DFT results

Sr2Ru4Si3Ge [#38] by MACE-MPA-0 (machine-learned potential) (remark: without LO-TO splitting) => ω_max(Γ) 366 1/cm
B1 MgSe by LDA (remark: without LO-TO splitting) => ω_max(Γ) 196 1/cm
Cs2TeO4 [#121], on the lattice of Rb2TeO4 by HSE12s => calculated direct gap E_g,dir 5.339 eV
CaRh2C2 [Fddd] by HSE06 => average volume per atom 13.4 Å^3/atom